compound & symmetry & system & method & average nearest-neighbour interatomic distance [Å] & shortest Al–neighbor distance in the first coordination shell [Å] & distance from aluminum to the furthest atom in its first coordination sphere [Å] \\
\hline
rhombohedral Al$_{7}$As$_{4}$Sb$_{3}$ & #160 & ε$_{biax}$ = +1% in the (0001) plane, all other strains zero & PBE & 2.548 & 2.495 & 2.694 \\